Computed values

PBEsol on r2SCAN+rVV10 geometries predicts that a self-standing TiO2(111) film of 4 cationic layers derived from the bulk brookite structure (indexed on a 9.2 × 5.4 × 5.1 Å cell, with 4 HF taken up on each face per 74 Å² cell) (remark: not checked against measurements; these methods wrongly put other TiO2 phases below rutile) has an excess energy over bulk rutile (space group P42/mnm) and isolated HF at 0 K of -148.6 meV per cation and an excess energy of the underlying bulk polymorph over bulk rutile (P42/mnm) of -41.9 meV per cation.